Calculated properties

[HSE06 hybrid DFT] ordered MnI2.5Br0.5 [Pm, no. 6]: largest unsigned sphere-projected magnetic moment among manganese sites = 4.44 Bohr magnetons, largest unsigned sphere-projected magnetic moment among iodine sites = 0.36 Bohr magnetons
[r2SCAN meta-GGA] RuAsSe [P21/c]: stiffness coefficient c46 = -22.6 GPa
[r2SCAN+U+rVV10 shifted to the HSE06 gap] Mn3O10Zn [P-1, no. 2]: optical absorption edge at 1 μm⁻¹ (direct transitions only) = 3.69 eV, calculated onset–gap separation (E_onset − E_gap) = 0.02 eV, optical absorption edge at 10 μm⁻¹ (direct transitions only) = 4.40 eV, α_dir(589 nm) = 0.00 per μm, ideal PCE at 0.5 μm absorber thickness (direct transitions only) = 0.5 %
[r2SCAN meta-GGA] InPdRhZn [F-43m, no. 216]: distance between the nearest palladium and zinc atoms = 2.71 Å, distance between the nearest rhodium and indium atoms = 2.71 Å, distance between the nearest rhodium and zinc atoms = 2.71 Å
[r2SCAN+U] Mg14NiO16V [P4/mmm, no. 123]: formation energy from the elements = -2.9 eV per atom
[r2SCAN + spin-orbit coupling] MnSn2O2Br2 [C2/m]: magnetocrystalline anisotropy coefficient = 0.36 MJ/m³, anisotropy energy E_ani = 0.34 meV per magnetic atom
[r2SCAN meta-GGA] Ga9Hf2Mg [P4/mmm, no. 123]: average Bader charge of Mg = 1.61 e, average Bader charge of Hf = 1.32 e, average Bader charge of Ga = -0.47 e
[r2SCAN meta-GGA] pyrochlore Nd2O7Ru2: stiffness coefficient c11 = 308 GPa, stiffness coefficient c12 = 147 GPa, stiffness coefficient c44 = 90.0 GPa
[r2SCAN meta-GGA] Y2CTe [R-3m]: stiffness coefficient c11 = 164 GPa, stiffness coefficient c12 = 51.9 GPa, stiffness coefficient c13 = 51.7 GPa, stiffness coefficient c33 = 179 GPa, stiffness coefficient c44 = 65.0 GPa, stiffness coefficient c14 = 10.1 GPa
[r2SCAN meta-GGA] Gd2Pt [Pnma, no. 62]: stiffness coefficient c44 = 25.9 GPa, stiffness coefficient c55 = 11.1 GPa, stiffness coefficient c66 = 29.2 GPa
[r2SCAN+rVV10] PdVTe5 [Cmcm]: N(E_F) with SOC = 0.37 per eV per atom
[r2SCAN meta-GGA] AsIrSb [P21/c, no. 14]: As NQCC (absolute value) = 55.6 MHz, highest NQR transition frequency for As = 32.1 MHz